With r²SCAN, we obtain for the (0001) facet of PrVGe3 [P63/mmc] (a half-occupied layer of V termination above PrGe3) a V surface-atom displacement along the outward normal, referenced to the slab center of -0.33 Å. With r²SCAN, we obtain for the (01-12) facet of Nb7Ni6 mu phase (NbNi2 termination above Nb) a Ni surface-atom displacement along the outward normal, referenced to the slab center of -0.16 Å and a Nb surface-atom displacement along the outward normal, referenced to the slab center of -0.17 Å. With r²SCAN, we obtain for the (111) facet of La2ZnO4 [C2/m] (Zn termination above O) a Zn surface-atom displacement along the outward normal, referenced to the slab center of -0.37 Å. Calculations on the (001) facet of SrAgAl6 [P4/mmm] (a half-occupied layer of Sr termination above Al) with r²SCAN yield a Sr surface-atom displacement along the outward normal, referenced to the slab center of -0.21 Å. Calculations on the (131) facet of Cr2B3 [Cmcm] (B termination above CrB2) with r²SCAN yield a B surface-atom displacement along the outward normal, referenced to the slab center of -0.09 Å. With r²SCAN, we obtain for the (11-20) surface of YScO3 [P63cm] (ending in Sc3O6 over Y6O6) a Sc surface-atom displacement along the outward normal, referenced to the slab center of -0.21 Å. Calculations on the (101) facet of Pd8Al21 [I41/a] (Al termination above PdAl2) with r²SCAN yield an Al surface-atom displacement along the outward normal, referenced to the slab center of -0.40 Å. With r²SCAN, we obtain for the (001) facet of InNbO4 (indium niobate) [C2/m] (O termination above O and InO) an O surface-atom displacement along the outward normal, referenced to the slab center of 0.00 Å. With r²SCAN, we obtain for the (010) facet of YPdZn2 [Cmcm] (Y termination above 2 Zn) an Y surface-atom displacement along the outward normal, referenced to the slab center of -0.14 Å. Calculations on the (111) facet of VCoNiRh [Pmmm] (VCoNiRh termination above VCoNiRh) with r²SCAN yield a Rh surface-atom displacement along the outward normal, referenced to the slab center of -0.02 Å, a Co surface-atom displacement along the outward normal, referenced to the slab center of -0.04 Å, a Ni surface-atom displacement along the outward normal, referenced to the slab center of -0.04 Å and a V surface-atom displacement along the outward normal, referenced to the slab center of -0.06 Å. Calculations on the (0001) facet of SrZnPdF6 [P312] (a half-occupied layer of ZnPd termination above 3 F) with r²SCAN yield a Zn surface-atom displacement along the outward normal, referenced to the slab center of -0.84 Å and a Pd surface-atom displacement along the outward normal, referenced to the slab center of -0.97 Å. Calculations on the (101) surface of Sr2Ca2P2O [I4/mmm] (ending in half a plane of CaO over Sr) with r²SCAN yield a Ca surface-atom displacement along the outward normal, referenced to the slab center of -0.05 Å and an O surface-atom displacement along the outward normal, referenced to the slab center of -0.07 Å.